Q: What does harmonic transition-state theory on r²SCAN+rVV10//rev-vdW-DF2 give for the reaction Ru(dmbd)(CO)3* → Ru(dmbd)(CO)2* + CO* on Ru(0001) precovered with 7.5 O per nm² (1.59 nm² cell, dmbd: 2,3-dimethylbutadiene) (remark: the same calculation in rev-vdW-DF2 missed its lab check on clean surfaces' barriers; an adsorbed state may be short-lived; may be too fast, as any rise to the separated fragments isn't counted)?
A: The log10 of the forward rate constant in s⁻¹ (200 °C) is 10.4, the log10 of the forward rate constant in s⁻¹ (300 °C) is 11.0 and the log10 of the forward rate constant in s⁻¹ (400 °C) is 11.4.

Task: estimate the HSE06 ΔSCF on r²SCAN geometries result for C on Ge's site next to interstitial H in diamond-cubic Ge (Fd-3m) (at the measured lattice, charge -1, atom: C with 1 H at 1.10 Å and 3 Ge at 2.05 Å, part of the defect) (remark: such values missed their lab check; one k-point can split like atoms by about 0.3 eV).
Answer: core-level C 1s binding-energy shift (relative to C on Ge's site at charge 0) -0.77 eV

Q: What does HSE06+D3(BJ)//r²SCAN+rVV10 give for a 2-atom Mo cluster on Si(111), with one CH3 on each top Si atom (unreacted with the surface) (remark: the same calculation in r2SCAN+rVV10 missed its lab check; rests on an intact structure that is metastable against reacting with the surface)?
A: The energy of the heaped or upright form less the flat-lying form is 0.11 eV.

Task: estimate the RPBE//r²SCAN+rVV10 result for the reaction HF(g) → HF(surface, split or whole) on OH-bearing a-SiO2 + 1.4 HF(ads)/nm² in a rearranged geometry (1.45 nm² cell) (remark: not checked against measurements; a rebuilt layer, which a real surface needn't reach; one patch of a glass that a learned potential made).
Answer: mean reaction energy (from zero up to this coverage) -0.70 eV and mean reaction energy (from 0.7 per nm² up to this coverage) -0.52 eV

Q: What does transition-state theory on rev-vdW-DF2//r²SCAN+rVV10 give for HfCl4 adsorbed on a full inhibitor layer of pivalic acid (bound by tBuCOOH + NH2* → C5H9O2* + NH3; 3.4 per nm²) on amorphous Si3N4 with 4.3×10¹⁴ cm⁻² NH2 and 4.3×10¹⁴ cm⁻² NH (1.16 nm² cell, gas at 10 Pa) (remark: not checked against measurements; one patch of a glass that a learned potential made; the slab has a lower form; with estimated vibrations)?
A: The log10 of the equilibrium fractional coverage by the intact molecule, ignoring reactions (250 °C) is -10.3.

Task: estimate the r²SCAN + T-matrix and Boltzmann transport result for an Ir substitutional on C (Ir_C) in 3C-silicon carbide (No. 216) (charge +1, no free-carrier scattering) (remark: this method missed its lab check on dopants that give free carriers; the defect's scattering is probably a little low).
Answer: lattice thermal conductivity at 300 K (1e17 defects/cm³) 502 W/(m K), lattice thermal conductivity at 300 K (1e18 defects/cm³) 480 W/(m K), lattice thermal conductivity at 300 K (1e19 defects/cm³) 378 W/(m K) and lattice thermal conductivity at 300 K (1e20 defects/cm³) 165 W/(m K)

Task: estimate the BEEF-vdW on rev-vdW-DF2 geometries result for an ordered monolayer of the phosphonic acid C18H39O3P (R-PO(OH)2 → RPO3H* + H*, R = octadecyl, H* on a surface anion) on bare wurtzite ZnO(10-10) (remark: not checked against measurements; a small difference, which magnifies errors; at one density or more, a proton has passed between the heads, so the equation gives their average form).
Answer: reaction energy per added molecule (on going from 2.98 to 3.98 per nm², negative if favourable) -3.1 eV

Q: What does LAK on r²SCAN geometries give for a Zn atom (neighbours O at 1.90, 1.98 and 1.98 Å; H at 1.76 Å; nearest metal Zn at 2.99 Å; 1.76 Å from the defect) at an O vacancy holding one H (charge -1; as H on metal; the missing O was bonded to 2 In and 2 Zn; nearest metals Zn at 1.9 Å, In at 1.9 Å, Zn at 2.3 Å, In at 2.6 Å and Zn at 3.7 Å) in amorphous In-Ga-Zn oxide (In:Ga:Zn = 2:1:3) (remark: such values missed their lab check; a learned potential made the glass; it may ionize in a larger cell; metals trap two of the electrons, and in HSE06 such forms are almost never as stable as charge +1)?
A: The quadrupole coupling C_Q of ⁶⁷Zn is 24.2 MHz and the field-gradient asymmetry η is 0.82.